formula & system & theory & remark & C_Q (e²qQ/h) of ⁷¹Ga [MHz] & EFG asymmetry parameter η \\
\hline
InGaZnO$_{4}$ quenched into the amorphous state at 270 K ps⁻¹ & Ga atom (bonded to 4 O; 3.00 Å from the defect) at interstitial H (charge +1; as a hydroxyl; nearest metals In at 2.6 Å, In at 2.7 Å, In at 2.8 Å, Ga at 2.8 Å and Zn at 2.9 Å) & r2SCAN & such values missed their lab check; a learned potential made the glass; includes a lasting rearrangement of the glass & 20.2 & 0.73 \\